Calculated properties

At the ωB97M-V without VV10//ωB97X-D3(BJ) level, gaseous Zn(iPr) (name: isopropylzinc) shows a total dipole moment of 0.63 D.

At the r²SCAN+rVV10 level, the reaction Ru(EtCp)2 → C14H17Ru* + H* (by C-H scission; Ru(EtCp)2 = bis(ethylcyclopentadienyl)ruthenium) at a full inhibitor layer of pyridine (bound by pyridine → C5H4N* + ½ H2; 4.7 per nm²), less one molecule per cell, on bare Cu(111) (1.48 nm² cell) (remark: not checked against measurements; an unconfirmed saddle) shows an apparent activation energy relative to the separated reactants of 1.16 eV, an energy barrier with respect to the adsorbed state of 2.06 eV and an inhibitor-induced shift in transition-state energy (inhibited minus uninhibited surface, each at its best site) of 1.20 eV.